{"formula": "GaHf3N2(0001)", "sg": "P6_3/mmc", "case": "slab: large", "xc": "RPBE", "DFT-RPBE adsorption energy E_ads of S [eV]": -3.49}
{"formula": "LaCu3(100)", "sg": "Cmcm", "case": "slab: large", "xc": "RPBE", "DFT-RPBE adsorption energy E_ads of S [eV]": -2.49}
{"formula": "Sr3Pd7B2", "sg": "R-3m", "case": "(0001) surface", "xc": "RPBE", "DFT-RPBE adsorption energy E_ads of S [eV]": -1.86}
{"formula": "Ba2Ag3In(001)", "sg": "Cm", "xc": "RPBE", "remark": "relaxed again to a volume 10% larger than its try's", "DFT-RPBE adsorption energy E_ads of S [eV]": -1.837}
{"formula": "CaPd2Si2", "sg": "I4/mmm", "xc": "RPBE", "remark": "−1.12 eV on another face", "DFT-RPBE adsorption energy E_ads of S [eV]": -1.827}
{"formula": "SmNiGa2(131)", "sg": "Cmmm", "xc": "RPBE", "DFT-RPBE adsorption energy E_ads of S [eV]": -2.03}
{"formula": "Dy3Ni3Cu(010)", "sg": "Cmcm", "case": "slab: large", "xc": "RPBE", "DFT-RPBE adsorption energy E_ads of S [eV]": -2.67}
{"formula": "NiIrO4(100)", "sg": "Cmmm", "case": "slab: large", "xc": "RPBE", "DFT-RPBE adsorption energy E_ads of S [eV]": -1.779}
{"formula": "FeCo2B(101)", "sg": "Pnma", "case": "slab: large", "xc": "RPBE", "DFT-RPBE adsorption energy E_ads of S [eV]": -2.27}
{"formula": "Zr2Ni3(100)", "sg": "Cmcm", "case": "slab: large", "xc": "RPBE", "DFT-RPBE adsorption energy E_ads of S [eV]": -3.46}
{"formula": "ZrFe4Al(110)", "sg": "F-43m", "case": "slab: large", "xc": "RPBE", "DFT-RPBE adsorption energy E_ads of S [eV]": -2.38}
{"formula": "NbPt8(301)", "sg": "I4/mmm", "case": "slab: large", "xc": "RPBE", "DFT-RPBE adsorption energy E_ads of S [eV]": -1.63}